Formula & Symmetry & Case & Theory & Remark & Configuration coordinate displacement ΔQ for the +1/0 transition [amu^½ Å] & Largest shift in atomic position between the relaxed +1 and 0 charge states [Å] \\
\hline
polar orthorhombic hafnium oxide & Pca2$_{1}$, no. 29 & interstitial H ($\mathrm{H_{i}}$), M$_{tot}$ = 0 μ_B at q = +1, M$_{tot}$ = 1 μ_B at q = 0 & DFT-HSE06 & one charge is never the lowest (negative U) & 2.71 & 0.45 \\